Within MACE-MPA-0 (machine-learned potential), BaAuZn2Pb [I4mm] (on the lattice of BaAuZn2Ge) is found to have an elastic tensor component C44 of 4.30 GPa, a ν (Hill average) of 0.450, an isotropic aggregate VP of 3.245 km s⁻¹, an isotropic aggregate VS of 0.977 km s⁻¹ and a Debye temperature (elastic) of 117.2 K.
BaCeCo2O6 [P4/mmm] (at 4 GPa) was studied in PBEsol, where its unit cell dimension a equals 3.753 angstrom, its length of lattice vector c equals 7.554 angstrom, its mass per unit volume equals 7.665 g/cm3, its mean nearest-neighbor separation equals 2.027 angstrom, its smallest first-neighbour distance of oxygen equals 1.888 angstrom and its first-shell O bond distance (max.) equals 1.893 angstrom.